Computed values

formula	symmetry	case	theory	result
tetragonal Na3SbS4	P-421c	neutral H interstitial, 32-atom cell	DD-r²SCANH	computed widest gap near the Fermi level 1.901 eV; computed gap between filled and empty levels 1.901 eV; net spin moment of the cell 1 μB; largest spin moment on one atom 0.215 μB
Al2Si2O7	C2/m, monoclinic	(0 1 0) face, film thickness 12.2 Å	DFT-r2SCAN	electron affinity 2.5 eV